Calculated properties

Compound	Space group	Case	Theory	Remark	Result
ScTaFeCo	P4mm	(110) surface, 8.7 Å film	r2SCAN meta-GGA	doubtful	E<sub>vac</sub> − E<sub>F</sub> 4.09 eV
tetragonal ordered Mg<sub>0.75</sub>Zn<sub>0.25</sub>S	P4/mmm	(1 1 0) surface, d<sub>slab</sub> = 5.1 Å	DFT-LDA	-	CBM depth below vacuum 3.72 eV
SnSb<sub>2</sub>Te<sub>4</sub>	-	Ti<sub>Sb</sub> defect in a sheet, site fraction 1/8	r2SCAN meta-GGA	doubtful: the run may have ended in a false, metastable or unconverged electronic or spin state	CBM depth below vacuum 4.20 eV
tetragonal BaFe<sub>2</sub>As<sub>2</sub>	-	(1 0 1) surface, d<sub>slab</sub> = 7.6 Å	PW91	doubtful: it includes the strain energy of another functional's geometry	γ<sub>surf</sub> 1.08 J m⁻²
trigonal NiCu<sub>2</sub>Al	P3m1	-	MACE-MPA-0 (machine-learned potential)	-	lowest optical phonon frequency at Γ (imaginary shown as negative) 91.94 cm-1
monoclinic HfGeO<sub>4</sub>	P2<sub>1</sub>/c	-	GGA-PBEsol	-	aggregate shear-wave velocity V<sub>S</sub> 3.738 km s⁻¹; Debye temperature from elastic constants 560.7 K
monoclinic Ba<sub>2</sub>LaNbO<sub>6</sub>	C2/m	(0 1 0) surface, d<sub>slab</sub> = 12.1 Å	GGA-PBEsol	-	calculated minimum direct band gap 2.643 eV
trigonal Pd<sub>2</sub>As	P31m	Si<sub>As</sub> defect (site 1 of 2), site fraction 1/9	GGA-PBEsol	-	mean density of states in a window of roughly ±0.4 eV centred on E<sub>F</sub> 0.469 states/eV per atom
monoclinic TiBr<sub>2</sub>Cl<sub>2</sub>	C2	-	r2SCAN+D3(BJ)	-	ΔE<sub>f</sub> -1.71 eV atom⁻¹
orthorhombic ScTaO<sub>4</sub>	Cmmm	-	GGA-PBEsol	-	calculated maximum gap around the Fermi energy 2.353 eV; calculated gap between the highest occupied and lowest unoccupied levels 2.353 eV
rhombohedral AuSbTe<sub>2</sub>	R3m	(11-20) surface, d<sub>slab</sub> = 8.3 Å	GGA-PBE	-	E<sub>vac</sub> − E<sub>F</sub> 4.72 eV
monoclinic ordered PtGe<sub>0.25</sub>Si<sub>0.75</sub>	Pm	As<sub>Si</sub> defect (site 2 of 3), site fraction 1/12	GGA-PBE	-	lattice parameter a 5.728 Å; lattice constant b 3.680 Å; cell length c 6.051 Å; average of the 8 shortest interatomic distances from the doping site 2.711 Å; volume change per atom 1.121 %
trigonal ordered MoS<sub>1.5</sub>Se<sub>0.5</sub>	P3m1	S<sub>i</sub> (q = 0) defect, vs. pure elements, 24 atoms/cell	DFT-LDA	doubtful: it includes the strain energy of another functional's geometry	formation energy E<sub>f</sub> 2.18 eV
monoclinic Hf<sub>5</sub>ZrN<sub>6</sub>O<sub>3</sub>	Cm	-	GGA-PBEsol	-	ΔE<sub>f</sub> -2.29 eV atom⁻¹
LaNiC<sub>2</sub>	-	(010) slab, ~9 Å thick, indexed on the ordered crystal's axes, outermost C replaced by Si	GGA-PBE	-	mean density of states in a window of roughly ±0.2 eV centred on E<sub>F</sub> 0.585 states/eV per atom; spin polarization around the Fermi energy -1.87 %; largest atomic spin magnetic moment 0.063 μ_B
orthorhombic Sc<sub>2</sub>ZrAs<sub>2</sub>Se<sub>2</sub>	Pmmm	-	DFT-LDA	-	mean density of states in a window of roughly ±0.4 eV centred on E<sub>F</sub> 0.364 states/eV per atom